When Rh3Pt4As8P6 (P2/m) is calculated with r2SCAN, the enthalpy of formation is -0.60 eV per atom.
When Ni4O2(OH)3F (P2/m) is calculated with r2SCAN+U, the enthalpy of formation is -1.31 eV per atom.
When RaLaYSnOS (P4/nmm) is calculated with r2SCAN+rVV10, the enthalpy of formation is -2.19 eV per atom.
We ran r2SCAN+rVV10 on HgZn3Ga4As4Te4 (Pm) and found that its enthalpy of formation is -0.40 eV per atom.
When AgCu3Al4O8 (R-3m) is calculated with r2SCAN, the enthalpy of formation is -2.25 eV per atom.
We ran r2SCAN on FeB (Pnma) and found that its enthalpy of formation is -0.26 eV per atom. In experiments on FeB (orthorhombic, Pnma), the formation enthalpy is -72.8 kJ/mol (298 K).
When TlLu15Bi16O48 (R3) is calculated with r2SCANh, the enthalpy of formation is -2.42 eV per atom.
We ran r2SCAN on MgGaAlO4 (Imma) and found that its enthalpy of formation is -2.81 eV per atom.
When KNaLa2V2O8 (P4mm) is calculated with SCAN, the enthalpy of formation is -2.99 eV per atom.
We ran r2SCAN on Zr3PbB5 (P-3m1) and found that its enthalpy of formation is -0.88 eV per atom.
When Y7Ga16Bi (P6/mmm) is calculated with r2SCAN, the enthalpy of formation is -0.63 eV per atom.
We ran r2SCAN on La3Fe4Si2B2I (I-4m2) (no spin) and found that its enthalpy of formation is -0.43 eV per atom.
When SrCoGe3 (I4mm) is calculated with r2SCAN, the enthalpy of formation is -0.35 eV per atom.
We ran r2SCAN+rVV10 on Rb2CaSnO4 (Pbcn) and found that its enthalpy of formation is -2.18 eV per atom.
We ran r2SCAN on Zr5Ti4N10 (P-1) and found that its enthalpy of formation is -1.83 eV per atom.
When Mn3MoO6 (R-3) is calculated with r2SCAN+U, the enthalpy of formation is -2.00 eV per atom.
We ran r2SCAN on SnV2O6 (P-31m) and found that its enthalpy of formation is -2.33 eV per atom.
When Rb2Hf9N12 (P31m) is calculated with r2SCAN, the enthalpy of formation is -1.69 eV per atom.
When Zr16TlPbC8Te6 (Amm2) is calculated with r2SCAN, the enthalpy of formation is -0.95 eV per atom.
We ran r2SCAN on PdTi8Ge4Te8 (R-3m) and found that its enthalpy of formation is -0.69 eV per atom.
When NiZn3 (Cm) is calculated with r2SCAN, the enthalpy of formation is -0.20 eV per atom.
We ran r2SCAN on Ca3ZnSi2 (Pnma) and found that its enthalpy of formation is -0.49 eV per atom.
We ran r2SCAN on BaSc2O (Pm) and found that its enthalpy of formation is -1.53 eV per atom.
When CsScAu2Sb2 (P63/mmc) is calculated with r2SCAN, the enthalpy of formation is -0.69 eV per atom.